DFT results

At the DFT (r2SCAN) level, Pt_Nb in niobium disilicide in P6222, no. 180 (remark: not checked against measurements) shows a heat of solution of platinum (references: bulk Pt and bulk Nb) of 1.91 eV.